Computed values

At the HSE06 ΔSCF level, a Hf atom (bonded to 5 O at 1.87 to 2.10 Å; 3.6 Å from the defect's centre; 4.0 Å into the amorphous HfO2 from the SiO2/HfO2 interface nearest the channel's lower face) at interstitial H (charge +1; 2.4 Å into the amorphous HfO2 from the SiO2/HfO2 interface nearest the channel's lower face) in a stack of HfO2/SiO2 on Si(110) (remark: atoms' shifts narrowly missed their lab check; one small model of the interface; a final state kept from drawing electrons into an empty level; the frozen core made Hf's shifts 21% too large in test molecules) shows a Hf 4f binding energy shift relative to the average inside the defect-free amorphous HfO<sub>2</sub> of -0.31 eV.
At the HSE06 ΔSCF level, a Hf atom (bonded to 1 H at 1.80 Å and 5 O at 2.04 to 2.27 Å; bonded to the added H; 1.0 Å into the amorphous Hf0.5Zr0.5O2 from the interface) at interstitial H (charge -1; 0.5 Å into the amorphous SiO2 from the interface) in a stack of amorphous Hf0.5Zr0.5O2 on amorphous SiO2 (remark: atoms' shifts narrowly missed their lab check; one small model of the interface; includes a wider rearrangement of the stack; the frozen core made Hf's shifts 21% too large in test molecules) shows a Hf 4f binding energy shift with respect to the same atom without the defect of -0.34 eV.
According to PBEsol ΔSCF on HSE06 geometries, a Hf atom (bonded to 1 H at 1.90 Å and 6 O at 1.98 to 2.50 Å; bonded to the added H; 3.5 Å into the amorphous HfO2 from the interface) at interstitial H (charge -1; 2.9 Å into the amorphous HfO2 from the interface) in a stack of non-crystalline HfO<sub>2</sub> layer over a non-crystalline SiO<sub>2</sub> underlayer (remark: atoms' shifts narrowly missed their lab check; one small model of the interface; includes a wider rearrangement of the stack; the frozen core made Hf's shifts 21% too large in test molecules) has a Hf 4f binding energy shift with respect to the same atom without the defect of -0.43 eV, an initial-state Hf 4f binding energy shift relative to the same atom in the defect-free structure of -0.32 eV and a ΔE<sub>B</sub>^final(Hf 4f), screening term only, vs. the same atom without the defect of -0.11 eV.